Simulation summary

At the DFT-LDA level, breithauptite (nickel antimonide) (under uniaxial strain of +2% in the [0001] direction) shows a frequency of the lowest Γ-point optical mode (negative values denote imaginary frequencies) of 138.4 1/cm.